Calculated properties

compound, case, method, remark, result
amorphous Ga2O3, "Ga atom (bonded to 4 O; 3.32 Å from the defect) at an O vacancy holding one H (charge -1; as H on metal; the missing O was bonded to 3 Ga; nearest metals Ga at 1.9 Å, Ga at 1.9 Å, Ga at 2.0 Å, Ga at 2.6 Å and Ga at 3.2 Å)", LAK on r2SCAN geometries, such values missed their lab check; a learned potential made the glass; metals trap two of the electrons, quadrupole coupling C_Q of ⁷¹Ga -26.4 MHz
Ga-Zn-O in the amorphous phase (Ga:Zn at. ratio 2:1), "Ga atom (bonded to 4 O at 1.82 to 1.87 Å), defect-free, melt-quenched sample 5", LAK on r2SCAN geometries, "such values missed their lab check; a learned potential made the glass; the sign means little, as η is near 1", quadrupole coupling C_Q of ⁷¹Ga -10.4 MHz
Ga-Zn-O in the amorphous phase (Ga:Zn at. ratio 5:1), "Ga atom (neighbours O at 1.88, 1.92, 1.93 and 1.98 Å; H at 1.66 Å; nearest metal Ga at 2.80 Å; 1.66 Å from the defect) at interstitial H (charge -1; as H on metal; nearest metals Ga at 1.7 Å, Ga at 1.9 Å, Ga at 2.7 Å, Ga at 3.3 Å and Ga at 3.4 Å)", LAK on r2SCAN geometries, such values missed their lab check; a learned potential made the glass; usually not the lowest form at this charge, quadrupole coupling C_Q of ⁷¹Ga -16.7 MHz; field-gradient asymmetry η 0.29
In-Ga-O in the amorphous phase (In:Ga at. ratio 1:1), "Ga atom (bonded to 4 O at 1.84 to 1.89 Å), defect-free, melt-quenched sample 5", r2SCAN with semicore states, such values missed their lab check; a learned potential made the glass, quadrupole coupling C_Q of ⁷¹Ga 9.9 MHz
Ga-Zn-O in the amorphous phase (Ga:Zn at. ratio 1:2), "Ga atom (bonded to 4 O; 2.49 Å from the defect) at interstitial H (charge -1; as a hydroxyl; nearest metals Zn at 2.5 Å, Ga at 2.5 Å, Zn at 2.6 Å, Zn at 2.7 Å and Zn at 3.0 Å)", LAK on r2SCAN geometries, "such values missed their lab check; a learned potential made the glass; metals trap two of the electrons, and in HSE06 such forms are almost never as stable as charge +1; includes a lasting rearrangement of the glass", quadrupole coupling C_Q of ⁷¹Ga 21.8 MHz
amorphous InGaZnO_x (In/Ga/Zn molar ratio 2/3/1), "Ga atom (bonded to 5 O at 1.83 to 2.08 Å), defect-free, melt-quenched sample 6", LAK on r2SCAN geometries, such values missed their lab check; a learned potential made the glass, quadrupole coupling C_Q of ⁷¹Ga -26.5 MHz
amorphous InGaZnO_x (In/Ga/Zn molar ratio 3/2/1), "Ga atom (with a share of the trapped electrons; neighbours O at 1.87, 1.93, 1.98 and 2.24 Å; nearest metal In at 2.58 Å; 1.64 Å from the defect) at an O vacancy (charge 0; the missing O was bonded to 1 In, 2 Ga and 1 Zn; nearest metals In at 1.6 Å, Ga at 1.6 Å, Ga at 2.7 Å, Zn at 3.1 Å and Ga at 3.2 Å)", HSE06 on r2SCAN geometries, "such values missed their lab check; a learned potential made the glass; the structure isn't a minimum in HSE06; the sign means little, as η is near 1", quadrupole coupling C_Q of ⁷¹Ga 14.4 MHz; field-gradient asymmetry η 0.98
In-Ga-O in the amorphous phase (In:Ga at. ratio 1:5), "Ga atom (bonded to 4 O; 3.15 Å from the defect) at an O vacancy with two H 3.9 and 4.1 Å away (charge 0; as two H on metals; the missing O was bonded to 3 Ga; the metals nearest to the vacant site are Ga at 2.1 Å, Ga at 2.1 Å, Ga at 2.8 Å, Ga at 2.9 Å and Ga at 2.9 Å)", LAK on r2SCAN geometries, such values missed their lab check; a learned potential made the glass; includes a lasting rearrangement of the glass, quadrupole coupling C_Q of ⁷¹Ga -16.8 MHz
InGaZnO4 in the amorphous phase, "Ga atom (bonded to 4 O; to 5 O without the defect; 3.93 Å from the defect) at an O vacancy with one H 2.3 Å away (charge -1; as H on metal; the missing O was bonded to 3 In and 1 Ga; the metals nearest to the vacant site are In at 1.9 Å, In at 1.9 Å, Ga at 2.1 Å, In at 2.6 Å and Ga at 3.6 Å)", DFT (r2SCAN), "such values missed their lab check; a learned potential made the glass; it may ionize in a larger cell; metals trap two of the electrons, and in HSE06 such forms are almost never as stable as charge +1", quadrupole coupling C_Q of ⁷¹Ga 19.6 MHz; field-gradient asymmetry η 0.09
Ga-Zn-O in the amorphous phase (Ga:Zn at. ratio 1:1), "Ga atom (bonded to 4 O; 3.06 Å from the defect) at an O vacancy (charge +2; the missing O was bonded to 1 Ga and 2 Zn; nearest metals Zn at 2.5 Å, Zn at 2.5 Å, Ga at 2.8 Å, Ga at 3.1 Å and Ga at 3.4 Å)", DFT (r2SCAN), such values missed their lab check; a learned potential made the glass; includes a lasting rearrangement of the glass, quadrupole coupling C_Q of ⁷¹Ga -18.5 MHz; field-gradient asymmetry η 0.75
amorphous InGaZnO_x (In/Ga/Zn molar ratio 2/1/1), "Ga atom (bonded to 5 O; 3.81 Å from the defect) at an O vacancy with one H 3.7 Å away (charge -1; as H on metal; the missing O was bonded to 1 In, 1 Ga and 1 Zn; the metals nearest to the vacant site are In at 2.2 Å, In at 2.6 Å, Ga at 3.3 Å, Zn at 3.6 Å and Ga at 3.8 Å)", DFT (r2SCAN), "such values missed their lab check; a learned potential made the glass; it may ionize in a larger cell; metals trap two of the electrons, and in HSE06 such forms are almost never as stable as charge +1; includes a lasting rearrangement of the glass", quadrupole coupling C_Q of ⁷¹Ga 12.4 MHz; field-gradient asymmetry η 0.47
amorphous InGaZnO_x (In/Ga/Zn molar ratio 1/4/1), "Ga atom (with a share of the trapped electrons; neighbours O at 1.93, 1.93 and 1.94 Å; nearest metal Zn at 2.47 Å; 1.46 Å from the defect) at an O vacancy (charge 0; the missing O was bonded to 2 Ga and 1 Zn; nearest metals Zn at 1.3 Å, Ga at 1.5 Å, Ga at 2.9 Å, Ga at 3.2 Å and Ga at 3.3 Å)", LAK on r2SCAN geometries, such values missed their lab check; a learned potential made the glass, quadrupole coupling C_Q of ⁷¹Ga -27.3 MHz; field-gradient asymmetry η 0.36
amorphous In-Ga-Zn oxide (In:Ga:Zn = 1:2:1), "Ga atom (bonded to 4 O at 1.82 to 1.88 Å) (the lower in coupling of 2 such), defect-free, quenched sample 7", r2SCAN with semicore states, such values missed their lab check; a learned potential made the glass, quadrupole coupling C_Q of ⁷¹Ga -22.3 MHz
In-Ga-O in the amorphous phase (In:Ga at. ratio 1:2), "Ga atom (neighbours O at 1.84, 1.99, 2.12 and 2.15 Å; H at 1.58 Å; nearest metal Ga at 2.94 Å; 1.58 Å from the defect) at an O vacancy holding one H (charge +1; as H on metal; the missing O was bonded to 3 Ga; nearest metals Ga at 1.9 Å, Ga at 2.3 Å, Ga at 2.7 Å, Ga at 2.9 Å and Ga at 2.9 Å)", DFT (r2SCAN), such values missed their lab check; a learned potential made the glass, quadrupole coupling C_Q of ⁷¹Ga -39.0 MHz; field-gradient asymmetry η 0.18
amorphous InGaZnO_x (In/Ga/Zn molar ratio 2/1/3), "Ga atom (bonded to 5 O; to 4 O without the defect; 2.38 Å from the defect) at an O vacancy (charge +2; the missing O was bonded to 1 Ga and 2 Zn; nearest metals Zn at 2.0 Å, Ga at 2.4 Å, Zn at 2.7 Å, Zn at 2.8 Å and Ga at 3.3 Å)", DFT (r2SCAN), such values missed their lab check; a learned potential made the glass; includes a lasting rearrangement of the glass, quadrupole coupling C_Q of ⁷¹Ga -27.7 MHz; field-gradient asymmetry η 0.56
amorphous InGaZnO_x (In/Ga/Zn molar ratio 4/1/1), "Ga atom (neighbours O at 1.80, 1.83, 1.84 and 1.96 Å; nearest metal In at 3.06 Å; 2.61 Å from the defect) at an O vacancy (charge +2; the missing O was bonded to 2 In and 1 Ga; nearest metals In at 2.5 Å, Ga at 2.6 Å, In at 2.6 Å, In at 3.2 Å and In at 3.5 Å)", HSE06 on r2SCAN geometries, such values missed their lab check; a learned potential made the glass, quadrupole coupling C_Q of ⁷¹Ga 25.1 MHz; field-gradient asymmetry η 0.55
amorphous In-Ga-Zn oxide (In:Ga:Zn = 2:1:2), "Ga atom (bonded to 5 O; 3.99 Å from the defect) at an O vacancy holding one H (charge +1; as H on metal; the missing O was bonded to 1 In and 3 Zn; nearest metals Zn at 1.9 Å, Zn at 2.3 Å, Zn at 2.5 Å, In at 2.8 Å and Zn at 3.8 Å)", DFT (r2SCAN), "such values missed their lab check; a learned potential made the glass; the sign means little, as η is near 1", quadrupole coupling C_Q of ⁷¹Ga 16.0 MHz; field-gradient asymmetry η 0.91
amorphous InGaZnO_x (In/Ga/Zn molar ratio 1/3/2), "Ga atom (bonded to 4 O; 3.56 Å from the defect) at an O vacancy holding one H (charge -1; as H on metal; the missing O was bonded to 2 Ga and 1 Zn; nearest metals Ga at 1.5 Å, Ga at 1.7 Å, Zn at 2.3 Å, Ga at 3.2 Å and Ga at 3.3 Å)", DFT (r2SCAN), "such values missed their lab check; a learned potential made the glass; metals trap two of the electrons, and in HSE06 such forms are almost never as stable as charge +1", quadrupole coupling C_Q of ⁷¹Ga -8.0 MHz; field-gradient asymmetry η 0.66
In-Ga-O in the amorphous phase (In:Ga at. ratio 2:1), "Ga atom (bonded to 4 O at 1.80 to 1.90 Å) (the higher in coupling of 2 such), defect-free, melt-quenched sample 4", LAK on r2SCAN geometries, such values missed their lab check; a learned potential made the glass, quadrupole coupling C_Q of ⁷¹Ga 22.8 MHz
amorphous InGaZnO_x (In/Ga/Zn molar ratio 1/3/6), "Ga atom (bonded to 4 O; 2.46 Å from the defect) at interstitial H (charge +1; as a hydroxyl; nearest metals Zn at 2.3 Å, Ga at 2.5 Å, Ga at 2.6 Å, Zn at 2.7 Å and Ga at 3.1 Å)", HSE06 on r2SCAN geometries, such values missed their lab check; a learned potential made the glass, quadrupole coupling C_Q of ⁷¹Ga -28.4 MHz
In-Ga-O in the amorphous phase (In:Ga at. ratio 3:1), "Ga atom (bonded to 4 O at 1.85 to 1.89 Å), defect-free, melt-quenched sample 7", r2SCAN with semicore states, such values missed their lab check; a learned potential made the glass, quadrupole coupling C_Q of ⁷¹Ga -10.7 MHz